At the RPBE level, diffusion of the Si vacancy along the coincidence interface of B20 CoSi(001) with bcc Ta(110) (CSL-type match of 6:15 surface cells, in-plane rotation 1°, Ta strain 2.7% and -3.2%) (remark: the same calculation in r2SCAN missed its lab check; an idealized interface; not relaxed in its magnetic state; the interface was relaxed in a higher electronic state) shows an E$_{seg}$ relative to the same defect in bulk CoSi (negative = bound) of -1.23 eV.